| compound | system | theory | remark | result |
|---|---|---|---|---|
| reaction Ir(C2H4)2(Cp)* → Ir(C2H4)2* + (Cp)* on Ir(211) | - | harmonic transition-state theory on optB88-vdW//rev-vdW-DF2 | the same calculation in rev-vdW-DF2 missed its lab check on barriers; it probably has a faster way to split; DFT didn't follow the whole path | log10 of the forward rate coefficient in s⁻¹ at 200 °C 8.1; log10 of the forward rate coefficient in s⁻¹ at 300 °C 9.0; log10 of the forward rate coefficient in s⁻¹ at 400 °C 9.7; log10 k_b (s⁻¹ per site, unit coverages) at 300 °C -10.2; log10 of the reaction probability per gas-surface collision at 300 °C 0.0 |
| CH3C(O)NCH* + O* -> CH3C(O)NC* + OH* on Ru (10-15) | - | harmonic transition-state theory on RPBE//rev-vdW-DF2 | - | log10 of the forward rate constant in s⁻¹ at 200 °C, per site at unit coverages -2.6; log10 of the forward rate constant in s⁻¹ at 300 °C, per site at unit coverages 0.1; log10 of the forward rate constant in s⁻¹ at 400 °C, per site at unit coverages 2.1; log10 k_b (s⁻¹ per site, unit coverages) at 300 °C -0.1 |
| NH2(ads) → NH(ads) + H(ads) on Al-terminated Al3Ti(110) | - | harmonic transition-state theory on RPBE//rev-vdW-DF2 | - | log10 of the forward rate coefficient in s⁻¹ at 200 °C 3.1; log10 of the forward rate coefficient in s⁻¹ at 300 °C 4.9; log10 of the forward rate coefficient in s⁻¹ at 400 °C 6.1; log10 k_b (s⁻¹ per site, unit coverages) at 300 °C 5.0 |
| Al(C2H5)2Br(ads) → Al(C2H5)2(ads) + Br(ads) on Al-terminated Al3Ta(110) | - | harmonic transition-state theory on optB88-vdW//rev-vdW-DF2 | the same calculation in rev-vdW-DF2 missed its lab check on barriers | log10 of the forward rate coefficient in s⁻¹ at 200 °C 8.4; log10 of the forward rate coefficient in s⁻¹ at 300 °C 9.1; log10 of the forward rate coefficient in s⁻¹ at 400 °C 9.6; log10 k_b (s⁻¹ per site, unit coverages) at 300 °C 11.2; log10 of the reaction probability per gas-surface collision at 300 °C 0.0 |
| step BH3* + Cl* → BH2* + HCl* on Rh(111) with a preadsorbed Cl coverage of 4.0 nm⁻² | surface cell area 1.01 nm² | harmonic transition-state theory on r²SCAN+rVV10//rev-vdW-DF2 | the same calculation in rev-vdW-DF2 missed its lab check on clean surfaces' barriers; only an estimate, as no saddle converged; the slab's lower magnetic state isn't used | log10 of the forward rate constant in s⁻¹ at 200 °C, per site at unit coverages 1.4; log10 of the forward rate constant in s⁻¹ at 300 °C, per site at unit coverages 3.6; log10 of the forward rate constant in s⁻¹ at 400 °C, per site at unit coverages 5.1 |
| carbon-depositing step CCO* → CO* + C* on the (110) face of molybdenum | - | harmonic transition-state theory on rev-vdW-DF2 | this method missed its lab check on barriers | log10 of the forward rate coefficient in s⁻¹ at 200 °C 4.9; log10 of the forward rate coefficient in s⁻¹ at 300 °C 6.4; log10 of the forward rate coefficient in s⁻¹ at 400 °C 7.5; log10 k_b (s⁻¹ per site, unit coverages) at 300 °C 3.0 |
| CH3C(CH2)CH3* -> CH3C(CH)CH3* + H* on γ-TiAl(110) with Al termination | - | harmonic transition-state theory on optB88-vdW//rev-vdW-DF2 | the same calculation in rev-vdW-DF2 missed its lab check on barriers | log10 of the forward rate coefficient in s⁻¹ at 200 °C 3.9; log10 of the forward rate coefficient in s⁻¹ at 300 °C 5.2; log10 of the forward rate coefficient in s⁻¹ at 400 °C 6.1; log10 k_b (s⁻¹ per site, unit coverages) at 300 °C 3.6; log10 of the reaction probability per gas-surface collision at 300 °C -6.0 |
| the reaction Cu(C2H5)* → Cu(C2H4)* + H* on Al-terminated θ-CuAl2(001) | - | harmonic transition-state theory on r²SCAN+rVV10//rev-vdW-DF2 | the same calculation in rev-vdW-DF2 missed its lab check on barriers; the barrier may be too low, as DFT didn't follow the whole path | log10 of the forward rate coefficient in s⁻¹ at 200 °C 6.0; log10 of the forward rate coefficient in s⁻¹ at 300 °C 7.1; log10 of the forward rate coefficient in s⁻¹ at 400 °C 7.9; log10 k_b (s⁻¹ per site, unit coverages) at 300 °C 8.4 |
| BN* → B* + N* on Al/Rh-terminated RhAl(110) | - | harmonic transition-state theory on rev-vdW-DF2 | this method missed its lab check on barriers | log10 of the forward rate coefficient in s⁻¹ at 200 °C -5.6; log10 of the forward rate coefficient in s⁻¹ at 300 °C -2.3; log10 of the forward rate coefficient in s⁻¹ at 400 °C 0.0; log10 k_b (s⁻¹ per site, unit coverages) at 300 °C 5.5 |
| surface reaction AlH(CH3)2F* + RuF4* ⟶ Al(CH3)2F* + RuHF4* on the Al-terminated RuAl(100) slab | - | harmonic transition-state theory on optB88-vdW//rev-vdW-DF2 | the same calculation in rev-vdW-DF2 missed its lab check on barriers; the barrier may be too low, as DFT didn't follow the whole path; a much lower path may exist | log10 of the forward rate constant in s⁻¹ at 200 °C, per site at unit coverages -0.9; log10 of the forward rate constant in s⁻¹ at 300 °C, per site at unit coverages 1.6; log10 of the forward rate constant in s⁻¹ at 400 °C, per site at unit coverages 3.3; log10 k_b (s⁻¹ per site, unit coverages) at 300 °C 6.6 |
| reaction of adsorbed RhH(PF3)4 with adsorbed H to form adsorbed Rh(PF3)4 and H2 on silicon-terminated RhSi(011) (MnP-type structure with b < a < c) | - | harmonic transition-state theory on RPBE//rev-vdW-DF2 | - | log10 of the forward rate constant in s⁻¹ at 200 °C, per site at unit coverages 0.7; log10 of the forward rate constant in s⁻¹ at 300 °C, per site at unit coverages 2.6; log10 of the forward rate constant in s⁻¹ at 400 °C, per site at unit coverages 4.0; log10 k_b (s⁻¹ per site, unit coverages) at 300 °C 8.3 |
| the reaction TiCpCl3* + H* → TiCpCl2* + HCl* on Si-terminated C49-TiSi2(021) (axes a < c < b) | - | harmonic transition-state theory on optB88-vdW//rev-vdW-DF2 | the same calculation in rev-vdW-DF2 missed its lab check on barriers; only an estimate, as no saddle converged | log10 of the forward rate constant in s⁻¹ at 200 °C, per site at unit coverages 2.9; log10 of the forward rate constant in s⁻¹ at 300 °C, per site at unit coverages 4.7; log10 of the forward rate constant in s⁻¹ at 400 °C, per site at unit coverages 6.0 |
| SiHOCH3(ads) → SiOCH3(ads) + H(ads) on Si-terminated NbSi2(10-12) | - | harmonic transition-state theory on r²SCAN+rVV10//rev-vdW-DF2 | the same calculation in rev-vdW-DF2 missed its lab check on barriers; the surface itself rearranges | log10 of the forward rate coefficient in s⁻¹ at 200 °C 13.0; log10 of the forward rate coefficient in s⁻¹ at 300 °C 13.1; log10 of the forward rate coefficient in s⁻¹ at 400 °C 13.1 |
| formation of Cp_ads and H_ads from CpH_ads on the Al/Ni-terminated NiAl(110) slab | - | harmonic transition-state theory on optB88-vdW//rev-vdW-DF2 | the same calculation in rev-vdW-DF2 missed its lab check on barriers | log10 of the forward rate coefficient in s⁻¹ at 200 °C 10.4; log10 of the forward rate coefficient in s⁻¹ at 300 °C 11.1; log10 of the forward rate coefficient in s⁻¹ at 400 °C 11.7; log10 k_b (s⁻¹ per site, unit coverages) at 300 °C 7.7; log10 of the reaction probability per gas-surface collision at 300 °C -2.4 |
| WBr2* + H* -> WBr* + HBr* on W (110) | - | harmonic transition-state theory on optB88-vdW//rev-vdW-DF2 | the same calculation in rev-vdW-DF2 missed its lab check on barriers; probably too high; only an estimate, as no saddle converged | log10 of the forward rate constant in s⁻¹ at 200 °C, per site at unit coverages -17.2; log10 of the forward rate constant in s⁻¹ at 300 °C, per site at unit coverages -11.5; log10 of the forward rate constant in s⁻¹ at 400 °C, per site at unit coverages -7.5; log10 k_b (s⁻¹ per site, unit coverages) at 300 °C 9.0 |
| reaction Mo(N(CH3)2)2* → Mo(CH3NCH2)(N(CH3)2)* + H* on Si-terminated tetragonal MoSi2(112) | - | harmonic transition-state theory on rev-vdW-DF2 | this method missed its lab check on barriers; the barrier may be too low, as DFT didn't follow the whole path | log10 of the forward rate coefficient in s⁻¹ at 200 °C 7.1; log10 of the forward rate coefficient in s⁻¹ at 300 °C 8.1; log10 of the forward rate coefficient in s⁻¹ at 400 °C 8.8; log10 k_b (s⁻¹ per site, unit coverages) at 300 °C 8.1 |